- C16H20Cl2NiO10 (P-1, No. 2): r²SCAN+rVV10 elastic constant (C44) 6.0 GPa, elastic constant (C55) 16.0 GPa, elastic constant (C66) 7.4 GPa, elastic constant (C14) -4.9 GPa, elastic constant (C15) -9.1 GPa, elastic constant (C16) 4.8 GPa